DFT results

tetragonal Bi4GeMg2Si (space group I-4, #82) was studied in PET-OMat-S (machine-learned potential) (remark: without LO-TO splitting), where its highest-frequency Γ mode without LO–TO splitting equals 279 cm⁻¹.